1. monoclinic hafnium oxide (P21/c), Ir_i center, net spin moment: 2 μB for charge +5, 1 μB for charge +4: r²SCAN (remark: an unsure charge correction; one charge would lose its carrier to a band; the host itself traps this carrier about as well; this method missed its lab check) (5+/4+) CTL above the VBM -0.45 eV, (5+/4+) CTL below the CBM 5.03 eV
2. HfO2 (polar orthorhombic, No. 29) doped with La and W on 12.5% and 6.25% of the cation sites respectively, zero external stress, single Hf26La4W2O64 SQS cell, lowest-lying free (unconstrained) switching path found, 32-f.u. cell: r²SCAN+rVV10 (remark: not checked against measurements; the saddle is unconfirmed; may be too low) switching barrier Eb 23.2 meV per formula unit